According to DFT-r2SCAN, Pd3(AsO4)2 [#2] has an average self-force constant of Pd of 330 N/m, an average self-force constant of As of 683 N/m and an average self-force constant of O of 267 N/m.

At the DFT-r2SCAN level, herderite (CaBe(PO4)F) shows an average self-force constant of Ca of 118 N/m, an average self-force constant of Be of 284 N/m, an average self-force constant of P of 1046 N/m, an average self-force constant of O of 373 N/m and an average self-force constant of F of 131 N/m.

At the DFT-r2SCAN level, Ba2Zn2O2TeSe [#156] shows an average self-force constant of Ba of 97 N/m, an average self-force constant of Zn of 114 N/m, an average self-force constant of O of 132 N/m, an average self-force constant of Te of 97 N/m and an average self-force constant of Se of 79 N/m.

At the r²SCAN+rVV10 level, Au3NbTe4 [#215] shows an average self-force constant of Au of 86 N/m, an average self-force constant of Nb of 217 N/m and an average self-force constant of Te of 136 N/m.

According to r²SCAN+U, CaCrO3 [Pnma] has an average self-force constant of Ca of 122 N/m, an average self-force constant of Cr of 359 N/m and an average self-force constant of O of 199 N/m.

At the DFT-r2SCAN level, β-monocalcium silicate [#2] shows an average self-force constant of Ca of 142 N/m, an average self-force constant of Si of 752 N/m and an average self-force constant of O of 315 N/m.

At the r²SCAN+rVV10 level, ZnMnCr4Te8 [#216] shows an average self-force constant of Zn of 74 N/m, an average self-force constant of Mn of 99 N/m, an average self-force constant of Cr of 142 N/m and an average self-force constant of Te of 114 N/m.

According to DFT-r2SCAN, Li2Cu2O(SO4)2 [#77] has an average self-force constant of Li of 61 N/m, an average self-force constant of Cu of 211 N/m, an average self-force constant of S of 1230 N/m and an average self-force constant of O of 352 N/m.

At the r²SCAN+rVV10 level, PtGeS4 [#12] shows an average self-force constant of Pt of 385 N/m, an average self-force constant of Ge of 177 N/m and an average self-force constant of S of 162 N/m.

According to DFT-r2SCAN, Ca2Pt2Ge [#15] has an average self-force constant of Ca of 70 N/m, an average self-force constant of Pt of 121 N/m and an average self-force constant of Ge of 113 N/m.

At the r²SCAN+rVV10 level, Cd(OH)Cl [P63mc] shows an average self-force constant of Cd of 122 N/m, an average self-force constant of O of 370 N/m, an average self-force constant of H of 277 N/m and an average self-force constant of Cl of 61 N/m.

According to r²SCAN+rVV10, Sr3P2S8 [R-3c] has an average self-force constant of Sr of 74 N/m, an average self-force constant of P of 380 N/m and an average self-force constant of S of 144 N/m.

At the DFT-r2SCAN level, RbYbO2 [#166] shows an average self-force constant of Rb of 57 N/m, an average self-force constant of Yb of 226 N/m and an average self-force constant of O of 127 N/m.

At the r²SCAN+rVV10 level, CdCl2-type cadmium(II) bromide [#166] shows an average self-force constant of Cd of 75 N/m and an average self-force constant of Br of 62 N/m.

According to DFT-r2SCAN, ZrSiO4 [I41/amd] has an average self-force constant of Zr of 368 N/m, an average self-force constant of Si of 739 N/m and an average self-force constant of O of 316 N/m.

At the DFT-r2SCAN level, TbCr4Al8 [#139] shows an average self-force constant of Tb of 106 N/m, an average self-force constant of Cr of 159 N/m and an average self-force constant of Al of 116 N/m.

At the r²SCAN+U level, HfV2O6 [#12] shows an average self-force constant of Hf of 276 N/m, an average self-force constant of V of 568 N/m and an average self-force constant of O of 236 N/m.

According to r²SCAN+U, NaCaMn2(HPO4)2(PO4) [#15] has an average self-force constant of Na of 40 N/m, an average self-force constant of Ca of 129 N/m, an average self-force constant of Mn of 145 N/m, an average self-force constant of H of 172 N/m, an average self-force constant of P of 1012 N/m and an average self-force constant of O of 349 N/m.

According to DFT-r2SCAN, Ba2InTaO6 [Fm-3m] has an average self-force constant of Ba of 99 N/m, an average self-force constant of In of 273 N/m, an average self-force constant of Ta of 486 N/m and an average self-force constant of O of 176 N/m.

According to r²SCAN+U, FeV2O4 [I41/a] has an average self-force constant of Fe of 142 N/m, an average self-force constant of V of 301 N/m and an average self-force constant of O of 204 N/m.

According to DFT-r2SCAN, LiMoO2(PO4) [#14] has an average self-force constant of Li of 48 N/m, an average self-force constant of Mo of 797 N/m, an average self-force constant of P of 981 N/m and an average self-force constant of O of 333 N/m.

At the DFT-r2SCAN level, C40 tantalum digermanide shows an average self-force constant of Ta of 206 N/m and an average self-force constant of Ge of 150 N/m.

At the r²SCAN+U+rVV10 level, manganese(II) fluorosulfate [#147] shows an average self-force constant of Mn of 146 N/m, an average self-force constant of S of 1315 N/m, an average self-force constant of O of 408 N/m and an average self-force constant of F of 224 N/m.

According to DFT-r2SCAN, Tm2Ge2O7 [P41212] has an average self-force constant of Tm of 254 N/m, an average self-force constant of Ge of 584 N/m and an average self-force constant of O of 260 N/m.

According to DFT-r2SCAN, SrOs2P2 [#139] has an average self-force constant of Sr of 55 N/m, an average self-force constant of Os of 290 N/m and an average self-force constant of P of 225 N/m.

At the r²SCAN+U level, Ba3YFe2O9 [P3m1] shows an average self-force constant of Ba of 85 N/m, an average self-force constant of Y of 265 N/m, an average self-force constant of Fe of 411 N/m and an average self-force constant of O of 155 N/m.

According to DFT-r2SCAN, Al2SbO6 [P42/mnm] has an average self-force constant of Al of 230 N/m, an average self-force constant of Sb of 387 N/m and an average self-force constant of O of 246 N/m.

At the r²SCAN+rVV10 level, MgGaAlTeSe3 [P1] shows an average self-force constant of Mg of 90 N/m, an average self-force constant of Ga of 150 N/m, an average self-force constant of Al of 166 N/m, an average self-force constant of Te of 120 N/m and an average self-force constant of Se of 126 N/m.

According to DFT-r2SCAN, SrP2 [#14] has an average self-force constant of Sr of 64 N/m and an average self-force constant of P of 142 N/m.

According to DFT-r2SCAN, inverse spinel magnesium orthostannate [#74] has an average self-force constant of Mg of 179 N/m, an average self-force constant of Sn of 462 N/m and an average self-force constant of O of 215 N/m.

According to r²SCAN+rVV10, hexagonal GST-225 has an average self-force constant of Ge of 70 N/m, an average self-force constant of Sb of 67 N/m and an average self-force constant of Te of 72 N/m.

At the r²SCAN+U level, Ba3Fe2TiO9 [#186] shows an average self-force constant of Ba of 115 N/m, an average self-force constant of Fe of 295 N/m, an average self-force constant of Ti of 354 N/m and an average self-force constant of O of 152 N/m.